| compound | symmetry | case | method | remark | result |
|---|---|---|---|---|---|
| NbSi2 | P6222 | free-standing 1.76 nm thick (0001) film, number of atomic layers N = 8 | RPBE on rescaled r2SCAN geometries | this method missed its lab check on elements' work functions | work function 3.92 eV |
| otherwise hydrogen-covered germanium (001)-(2×1) surface | - | reaction F* + H* → HF(g) (recombinative desorption) at the two atoms of one dimer (Ge-F and Sn-H), surface supercell of 2.56 nm² | HSE06-D3(BJ)//r2SCAN+rVV10 | not checked against measurements | energy of reaction to the separated products 1.23 eV; ΔE_rxn (adsorbed products, before desorption) 1.01 eV; desorption energy of the gaseous product 0.22 eV |
| the gas-phase dissociative ionization e⁻ + HfI(NMe2) → HfI + NMe2⁺ (rearranged) + 2 e⁻ | - | - | B2GP-PLYP-D3(BJ)//ωB97X-D3(BJ) | not checked against measurements; spin-contaminated | thermodynamic energy threshold E_thr at 0 K 10.05 eV |
| conversion of adsorbed Ir(CH2CHCH2)(CO)3 and adsorbed hydrogen into adsorbed Ir(CO)3 and adsorbed CH3CHCH2 on Ir(100) | - | - | optB88-vdW//rev-vdW-DF2 | this method puts whole depositions too far uphill | ΔE_rxn (species adsorbed separately) -0.01 eV |
| bare m-HfO2(-111) | - | band of the C-H stretch of CH3 bonded to N (the lower in wavenumber of 2 such; one mode per cell) at the reacting site after the step SiMe2(NMe2)2 → SiMe2(NMe2)* + NMe2*, simulation cell of 1.3 nm² | rev-vdW-DF2 | the product may have lower forms | mean length of the bonds involved in the stretch 1.101 angstrom |
| 3R-MoS2 | - | substitutional Rh impurity at the Mo site (RhMo) | HSE06 | - | nearest-neighbor Rh-S distance (charge state -2) 2.28 angstrom; magnitude of the Rh displacement from its lattice site for defect charge -2 0.65 angstrom |
| zinc-blende InP | F-43m | Si on In's site next to a vacancy of P, charge +1, spin 1/2, about Cs symmetry, nucleus: In with 4 P at 2.54 to 2.61 Å, 4.03 Å from the atom with the most spin, mean of 2 alike | HSE06 | the isotropic part lacks core polarization | smallest-magnitude principal value of the ¹¹⁵In hyperfine tensor 150 MHz; ¹¹⁵In A-tensor principal component (middle in magnitude) 152 MHz; largest-magnitude principal value of the ¹¹⁵In hyperfine tensor 194 MHz |
| elementary step AlCl3* → AlCl2* + Cl* on the Al/Sc-terminated Al3Sc(111) surface precovered by 2.5 acac nm⁻² | - | 2.03 nm² cell, acac: acetylacetonate | harmonic transition-state theory on optB88-vdW//rev-vdW-DF2 | the same calculation in rev-vdW-DF2 missed its lab check on clean surfaces' barriers; the layer rearranges into a higher form than its reference, and a lower one may exist; the barrier may be too high, as the path starts above the reactants' lowest state; may be too fast, as any rise to the separated fragments isn't counted | log10(k_1/s⁻¹), forward step, T = 200 °C 5.6; log10(k_1/s⁻¹), forward step, T = 300 °C 6.8; log10(k_1/s⁻¹), forward step, T = 400 °C 7.6 |
| amorphous InGaO_x (In/Ga = 1/5) | - | Ga atom (bonded to 5 O; 3.54 Å from the defect) at an O vacancy holding one H (charge -1; as H on metal; the missing O was bonded to 3 Ga; nearest metals Ga at 1.4 Å, Ga at 1.9 Å, Ga at 2.0 Å, Ga at 3.2 Å and Ga at 3.5 Å) | HSE06 on r2SCAN geometries | such values missed their lab check; a learned potential made the glass; metals trap two of the electrons, and in HSE06 such forms are almost never as stable as charge +1 | ⁷¹Ga C_Q 23.6 MHz |
| reaction Mo(CH3C(O)CC(CH3)O)(acac)* → Mo(acac)* + CH3C(O)CC(CH3)O* on Mo(110) precovered with 11.4 O per nm² | - | 1.75 nm² cell, acac: acetylacetonate | rev-vdW-DF2 | this method puts whole depositions too far uphill; the layer rearranges into a higher form than its reference, and a lower one may exist; an adsorbed state may be short-lived; the layer has a lower arrangement that the search missed | ΔE_rxn (species adsorbed separately) -1.53 eV |
| ordered Hf0.5Zr0.5O2 | Pc | substitutional Cr impurity at the Hf site (CrHf), overall spin moment 3 μB when the defect charge is -1, 4 μB when it is -2 | DD-r2SCAN | - | mass-weighted structural difference ΔQ = (Σ m_i ΔR_i²)^½ between charge states -1 and -2 2.59 amu^½ Å; max. atomic displacement, -1/-2 0.31 angstrom |
| amorphous mixed oxide of indium, gallium and zinc in the atomic proportions 1:1:2 | - | Zn atom (bonded to 4 O; 3.42 Å from the defect) at interstitial H (charge +1; as a hydroxyl; nearest metals Zn at 2.4 Å, Zn at 2.4 Å, Zn at 2.5 Å, In at 2.7 Å and Zn at 2.8 Å) | LAK on r2SCAN geometries | such values missed their lab check; a learned potential made the glass; includes a lasting rearrangement of the glass | C_Q (e²qQ/h) of ⁶⁷Zn -15.9 MHz |
| β-Ga2O3 | C2/m | C on O's site next to Ti on Ga's site, charge 0, spin 1/2, on the Ga site with 6 O at a mean 2.00 Å and the O site with 3 Ga at a mean 1.87 Å, about Cs symmetry, nucleus: O with 3 Ga at 1.84 to 1.96 Å, 3.02 Å from the atom with the most spin | DD-PBE0 on HSE06 geometries | this charge is never the stable one | a_iso(¹⁷O) -8.88 MHz; electron–nuclear dipolar coupling constant T for ¹⁷O (A∥ = A_iso + 2T) -3.84 MHz; electric quadrupole interaction constant eQV_zz/h of O-17 6.48 MHz; atomic spin population (Voronoi partitioning) 0.027 electrons |
| alpha-Al2O3 | R-3c | vanadium (V, which isn't a vacancy) on Al's site, charge +1, spin 1/2, about C1 symmetry, nucleus: Al with 6 O at 1.85 to 1.96 Å, 3.28 Å from the atom with the most spin | HSE06 | the sign means little, as η is near 1 | quadrupole coupling constant C_Q(²⁷Al) -1.44 MHz; electric field gradient asymmetry parameter 0.96 |
| threefold-coordinated Si with two C and one O neighbours near the SiO2/3C-SiC(001) interface | - | 0.7 Å into the 3C-SiC from interface 1, Fermi level at the VBM of 3C-SiC, against H2 molecules | HISS | one site in one model; not checked against measurements | defect formation energy with the hydrogen-passivated site as the starting structure, charge +1 -0.09 eV; defect formation energy with the hydrogen-passivated site as the starting structure, charge 0 1.61 eV; defect formation energy with the hydrogen-passivated site as the starting structure, charge -1 4.98 eV |
| amorphous Si2N2O terminated with 1.7 NH2, 3.4 OH and 3.4 NH per nm² | - | surface N atom (bonded to 2 H, and to O of the adsorbate; donating an H bond to O; 0.7 Å above the adsorbate-free surface's top heavy atom) beside reacted O3 (split into O2 (on Si) and H2NO (with NH2 from the slab, with no bond to the surface)), 0.85 nm⁻² coverage | PBEsol ΔSCF on r2SCAN+rVV10 geometries | its lab check passed, but had no case like this; one small patch, and a learned potential made the glass; the surface is metastable, as it has a lower form; other products may be lower; less sure, as electrons probably drifted into a level that the hole pulls down | N 1s BE (vs. E_vac of the adsorbate-free surface, one-point calibration to experiment) 406.45 eV; binding energy offset of the nitrogen 1s photoemission peak from the substrate's own peak 4.16 eV |